Q: What does hybrid DFT (HSE06) give for Mo8Al3B in P422, #89?
A: The computed band gap Eg is 0.00 eV.